A15 PdV3, Ru_V, 1 in 24
functional: r²SCAN+rVV10
density of states N(E) averaged over approximately E_F ± 0.4 eV: 1.223 states/eV per atom

Cu2B2S3Se (space group C2)
functional: hybrid DFT (HSE06)
calculated widest DOS gap near the Fermi level E_F: 2.596 eV
calculated energy separation between the highest filled and lowest empty states: 2.596 eV

IrMg4Rh3 (space group R-3m, No. 166), (10-10) facet, 5.0 Å film
functional: DFT (r2SCAN)
mean nearest-neighbour distance: 2.562 Å
extent of the slab's atomic coordinates along the surface normal: 5.109 Å
minimum atomic pair distance r_min: 2.510 Å

HfPt3Se6Te2 (space group P3m1, No. 156), Bi_Se (site 2 of 6), 1 in 18
functional: r²SCAN+rVV10
remark: doubtful: it includes the strain energy of another functional's geometry
substitutional energy: 0.61 eV

Cd2Mg2S3Te (space group P3m1, No. 156), Se_Te, 1 in 4
functional: DFT (r2SCAN)
lattice constant a: 4.198 Å
lattice parameter c: 13.61 Å
avg. dopant–NN distance (4 neighbors): 2.616 Å
volume change per atom: -1.421 %

Sr4MgZn3 (space group Pmm2), La substituting for Sr (next to 2 Mg and 5 Zn), 1 in 16
functional: DFT (r2SCAN)
lattice constant a: 4.670 Å
cell parameter along the b axis: 4.716 Å
lattice parameter c: 12.00 Å
avg. dopant–NN distance (7 neighbors): 3.374 Å
volume change per atom: -0.944 %

BaPtZn (space group P63/mmc, No. 194), Sr_Ba, 1 in 8
functional: DFT-PBEsol
remark: doubtful
density of states N(E) averaged over approximately E_F ± 0.4 eV: 0.394 states/eV per atom

Co3Ni5 (space group Pmm2), neutral Co vacancy (site 3 of 3), 32-atom cell
functional: DFT (r2SCAN)
average outward displacement of the defect's nearest neighbors: -0.029 Å
largest atomic shift in the host crystal: 0.059 Å